Simulation summary

V5Pd [C2/m], (100) surface, 4.4 Å film by r2SCAN meta-GGA (remark: doubtful) -> net spin moment 1.36 μB per atom
CrCo5Al4 [P4/mmm], (110) surface, 8.0 Å film by r2SCAN meta-GGA -> net spin moment 0.55 μB per atom
Fe13CoIr2 [P4/mmm, tetragonal] by r2SCAN meta-GGA -> net spin moment 2.44 μB per atom
MgLa2MnO6 [R-3], (11-20) surface, 11.0 Å film by r2SCAN meta-GGA -> net spin moment 0.30 μB per atom
Co3PdNi6 [P2_1/m, monoclinic] by HSE06 hybrid DFT -> net spin moment 1.10 μB per atom
WRhNi6 [I4/mmm, tetragonal], (100) surface plane, 3.6 Å film by r2SCAN+SOC -> net spin moment 0.26 μB per atom
SrVO3 [P2_1/m, monoclinic], (010) surface plane, 7.9 Å film by HSEsol -> net spin moment 0.20 μB per atom
BaMnPF [P4/nmm, tetragonal], (100) surface plane, 5.9 Å film by DFT (PBEsol) -> net spin moment 0.52 μB per atom
Fe3CoNi [P4mm, tetragonal] by r2SCAN meta-GGA -> net spin moment 2.08 μB per atom
Ba2Mn3As2O2 [I4/mmm, tetragonal], (100) surface plane, 5.9 Å film by r2SCAN meta-GGA (remark: not the ground state) -> net spin moment 1.23 μB per atom
YMnFeGe2, (100)-oriented slab, about 8 Å thick, with Cr for the outermost Mn by DFT (PBEsol) -> net spin moment 0.72 μB per atom
Co4Ni [I4/m], (110) surface, 7.7 Å film by DFT (PBEsol) -> net spin moment 1.51 μB per atom